{"compound": "InO2Tl", "space_group": "R-3m", "method": "r2SCAN+rVV10", "ΔEf [eV per atom]": -1.40}
{"compound": "AlGa2P3", "space_group": "P6_3mc", "method": "r2SCAN", "ΔEf [eV per atom]": -0.60}
{"compound": "Cu2GeO3", "space_group": "C222_1", "method": "HSE06", "ΔEf [eV per atom]": -1.03}
{"compound": "GeHgSe", "space_group": "P2_1/m", "method": "r2SCAN+rVV10", "ΔEf [eV per atom]": -0.10}